{"compound": "2H-Ag", "system": "Ni_{Ag} center, 1 out of 36", "method": "DFT-PBEsol", "DOS within ~0.4 eV of E_F [states/eV per atom]": 0.351}
{"compound": "ordered Rh3Mg2In0.5Ga0.5", "space_group": "I4/mmm", "method": "r²SCAN+SOC", "DOS within ~0.4 eV of E_F [states/eV per atom]": 0.421}
{"compound": "K3O9PbTa2", "space_group": "P-3m1", "system": "Ba_{K} center (site 1 of 2), 1 out of 6", "method": "DFT-HSE06", "DOS within ~0.4 eV of E_F [states/eV per atom]": 0.328}
{"compound": "ZrSn3S5Te3", "space_group": "P3m1", "system": "Br substituting for S (site 1 of 5), 1 in 15", "method": "rVV10", "DOS within ~0.4 eV of E_F [states/eV per atom]": 0.365}
{"compound": "AlNi3Te4", "space_group": "I-42m", "method": "BEEF-vdW", "DOS within ~0.4 eV of E_F [states/eV per atom]": 0.915}
{"compound": "Nb2NiS6", "space_group": "C2/m", "system": "neutral Ni_{i} center, 27-atom host supercell", "method": "vdW-DF-cx", "DOS within ~0.4 eV of E_F [states/eV per atom]": 0.287, "spin polarization near the Fermi level [%]": -8.60, "net μ_spin per cell [μB]": 0.824, "maximum atom-resolved spin moment [μB]": 0.623}
{"compound": "TiMoReS6", "system": "neutral S vacancy (next to 2 Mo and 1 Ti) in a sheet, 27-atom cell", "method": "DFT-r2SCAN", "DOS within ~0.4 eV of E_F [states/eV per atom]": 0.229}
{"compound": "Co2Si2Zr", "space_group": "I4/mmm", "system": "Ge_{Si} center, 1 out of 10", "method": "DFT (LDA)", "DOS within ~0.4 eV of E_F [states/eV per atom]": 0.616}
{"compound": "AgGa2Pd2Sc", "space_group": "P-3m1", "system": "neutral Pd_{Ag} center, 36-atom host supercell", "method": "mBEEF", "DOS within ~0.4 eV of E_F [states/eV per atom]": 0.408}
{"compound": "CrN5Ti2Zr2", "space_group": "I4/mmm", "system": "neutral Va_{Zr} center, 50-atom host supercell", "method": "WC", "DOS within ~0.4 eV of E_F [states/eV per atom]": 0.352, "spin polarization near the Fermi level [%]": 7.64, "net μ_spin per cell [μB]": 14.48, "maximum atom-resolved spin moment [μB]": 2.677}
{"compound": "Ti2TaRu6Al3", "space_group": "P-3m1", "system": "neutral Ti vacancy, 36-atom cell", "method": "DFT-r2SCAN", "DOS within ~0.4 eV of E_F [states/eV per atom]": 0.642}
{"compound": "PPt3Sr4", "space_group": "Pmm2", "system": "Hf_{Sr} center (next to 4 P and 3 Pt), 1 out of 16", "method": "GAM", "DOS within ~0.4 eV of E_F [states/eV per atom]": 0.424}